Task: estimate the hybrid DFT (HSE06) result for TmAgTe2 (space group P-3m1) (remark: 4f moments left out).
Answer: magnetic moment per atom 0.00 μB per atom

Q: What does DFT (r2SCAN) give for Ca2Ni3O8 (space group C2/m)?
A: The ΔEf is -1.70 eV atom⁻¹.

Task: estimate the r²SCAN+rVV10 result for Ag3SnTe3 (space group R-3).
Answer: magnetic moment per atom 0.00 μB per atom

Q: What does Boltzmann equation in r²SCAN, with Zr's mass set to 47.9 give for ordered Zr0.5Ti1.5InN (space group P3m1) (temperature: 300, mass of: Zr, mass: 47.9)?
A: The mean fractional linewidth ⟨Γ/ω⟩ at T = 300 K from the phonon BTE (r2SCAN, one element assigned a different mass) is 0.72 %, the coherence fraction κC/(κP + κC) at 300 K from r2SCAN BTE calculations with one element's mass modified is 0.39 %, the four-phonon contribution to the total scattering rate of heat-carrying phonons at 300 K with one element's mass modified (BTE, r2SCAN) is 6.2 % and the phonon MFP at 50% κL accumulation at 300 K from the r2SCAN BTE with the atomic mass of one element modified is 30.7 nm.